DFT results

crystal  symmetry  method  result
BaV(AsO₄)₂  C2/m, no. 12  r²SCAN+U  energy above the convex hull 0.0 meV per atom; density 4.47 g/cm³
TiNb₂Te₄Se₂  R3m, no. 160  r²SCAN+rVV10  shortest Ti–Se bond length 2.61 Å; shortest Nb–Te bond length 2.80 Å
Ca2Zn4GaAl3  P-4m2  r²SCAN  imaginary part of the dielectric constant due to interband transitions at 0.5 eV 29; imaginary part of the dielectric constant due to interband transitions at 0.75 eV 20; imaginary part of the dielectric constant due to interband transitions at 1 eV 16; imaginary part of the dielectric constant due to interband transitions at 1.25 eV 15; imaginary part of the dielectric constant due to interband transitions at 1.5 eV 14; imaginary part of the dielectric constant due to interband transitions at 2 eV 24
Sr₂Sb₃  P2₁/c, no. 14  r²SCAN+rVV10  C44 17.9 GPa; C55 22.1 GPa; C66 27.9 GPa; C15 1.3 GPa; C25 0.7 GPa; C35 -0.1 GPa
La₂Au₃ZnSn₄  P4̄m2, no. 115  r²SCAN  occupation n_5d per La atom 2.1; occupied La 5d band center relative to the Fermi level -2.46 eV; occupation n_4f per La atom 0.2; occupied La 4f band center relative to the Fermi level -1.56 eV; occupation n_5d per Au atom 9.6; occupied Au 5d band center relative to the Fermi level -5.32 eV
Rb2HfCl4F2  C2/m  r²SCAN+rVV10  principal EFG component V_zz at the F site 2.13 ×10²¹ V/m²; EFG asymmetry parameter η at the F site 0.69
double perovskite Sr₂MgUO₆  -  r²SCAN  G 57.5 GPa; tensile modulus 149 GPa; Poisson ratio (ν) 0.29; density 6.42 g/cm³; incompressibility K 120 GPa; A^U 0.10
cobaltaustinite (CaCo(AsO₄)(OH))  -  HSE06  computed E_g 4.01 eV